Computed values

The (C_N–Zr_Al) defect complex in wurtzite AlN (charge +1, spin 1/2, about C3v symmetry, nucleus: C with 3 Al at 1.97 Å and 1 Zr at 2.10 Å, part of the defect and with the most spin) was studied in PBEsol on HSE06 geometries, where its ¹³C Fermi contact term a equals 48.8 MHz, its ¹³C anisotropic hyperfine parameter b (A∥ = a + 2b) equals 51.6 MHz and its Voronoi spin population of the atom equals 0.571 electrons.
OH substituting for Te in freestanding monolayer 2H-WTe2 was studied in hybrid DFT (HSE06) (remark: the same atoms are lower as another defect; a charge is only barely stable; such values missed their lab check), where its (0/1−) acceptor level above the valence band equals 1.46 eV, its (0/1−) acceptor level below the conduction band equals 0.07 eV and its vacuum-referenced (0/-1) charge transition level equals -3.54 eV.
The reaction Si-O + HF → Si-F + H-O of one molecule with one Si-O bond in vitreous Y2Si2O7 (for the bond that gave the lowest TS in the search) was studied in r2SCAN on r2SCAN+rVV10 geometries (remark: barely checked against measurements; a learned potential made the glass; probably about 0.2 eV too low, to judge by coupled cluster on molecules; the search is unsure in glasses with a metal; the molecule may have easier ways to react; the attacked bond doesn't fully break; includes the molecule's move from another atom, where it may react more easily), where its E_act with respect to the molecule's most favorable state next to the bond equals 0.23 eV.
the gas-phase dissociative electron attachment e⁻ + TeCl(OtBu) → Te(OtBu) + Cl⁻ was studied in B2GP-PLYP-D3(BJ)//ωB97X-D3(BJ) (remark: not checked against measurements), where its minimum energy thermochemically required for the reaction at 0 K equals -0.83 eV.